Computed values

Compound, Case, Theory, Ru-Ru bond length (min) [Å], max. Ru-Ru bond distance [Å]
clean Ru(0001) surface, surface Ru atom (bonded to 12 Ru; 2.0 Å below the surface's top heavy atom; one of 16 alike), r2SCAN+rVV10, 2.57, 2.70